Calculated properties

According to DFT-r2SCAN, Zr3NiRhPtAl3 (P-6) has an imaginary part of the interband dielectric function at 0.5 eV of 17, an imaginary part of the interband dielectric function at 0.75 eV of 18, an imaginary part of the interband dielectric function at 1 eV of 37, an imaginary part of the interband dielectric function at 1.25 eV of 37, an imaginary part of the interband dielectric function at 1.5 eV of 31 and an imaginary part of the interband dielectric function at 2 eV of 28. At the DFT-r2SCAN level, Ca2Au3Zn4Al (P-4m2, No. 115) shows an imaginary part of the interband dielectric function at 3 eV of 4.9 and an imaginary part of the interband dielectric function at 5 eV of 5.6. According to DFT-r2SCAN, Yb3GaC (Pm-3m, No. 221) has an imaginary part of the interband dielectric function at 0.5 eV of 80, an imaginary part of the interband dielectric function at 0.75 eV of 32, an imaginary part of the interband dielectric function at 1 eV of 12, an imaginary part of the interband dielectric function at 1.25 eV of 7.6, an imaginary part of the interband dielectric function at 1.5 eV of 8.1 and an imaginary part of the interband dielectric function at 2 eV of 11. At the r2SCAN+rVV10 level, Sr3YTe4 (Cmmm, No. 65) shows an imaginary part of the interband dielectric function at 3 eV of 1.5 and an imaginary part of the interband dielectric function at 5 eV of 7.6. At the DFT-r2SCAN level, LaMgIn2 (Fm-3m, No. 225) shows an imaginary part of the interband dielectric function at 3 eV of 14 and an imaginary part of the interband dielectric function at 5 eV of 3.7. At the DFT-r2SCAN level, La2Au3Zn5 (Ibam) shows an imaginary part of the interband dielectric function at 0.5 eV of 146, an imaginary part of the interband dielectric function at 0.75 eV of 76, an imaginary part of the interband dielectric function at 1 eV of 39, an imaginary part of the interband dielectric function at 1.25 eV of 28, an imaginary part of the interband dielectric function at 1.5 eV of 20 and an imaginary part of the interband dielectric function at 2 eV of 12. According to DFT-r2SCAN, YGe2 (Cmmm, No. 65) has an imaginary part of the interband dielectric function at 0.5 eV of 66, an imaginary part of the interband dielectric function at 0.75 eV of 54, an imaginary part of the interband dielectric function at 1 eV of 43, an imaginary part of the interband dielectric function at 1.25 eV of 36, an imaginary part of the interband dielectric function at 1.5 eV of 33 and an imaginary part of the interband dielectric function at 2 eV of 21. At the DFT-r2SCAN level, LaYIr2Ge4 (Immm, No. 71) shows an imaginary part of the interband dielectric function at 0.5 eV of 50, an imaginary part of the interband dielectric function at 0.75 eV of 31, an imaginary part of the interband dielectric function at 1 eV of 25, an imaginary part of the interband dielectric function at 1.25 eV of 18, an imaginary part of the interband dielectric function at 1.5 eV of 15 and an imaginary part of the interband dielectric function at 2 eV of 13.